Calculations on a neutral iridium antisite on the palladium site in Ir2Pd (I4/mmm) (27-atom host supercell) with DFT (PBE) yield a density of states within about 0.4 eV of the Fermi energy of 1.231 states/eV per atom.